Simulation summary

With r2SCAN+D3, we obtain for clinopyroxene CaFeO6Si2 a formation energy per atom of -2.84 eV atom⁻¹. Measurements on CaFeO6Si2 (C2/c) find a formation enthalpy of -2838.8 kJ/mol (hedenbergite, 298.15 K).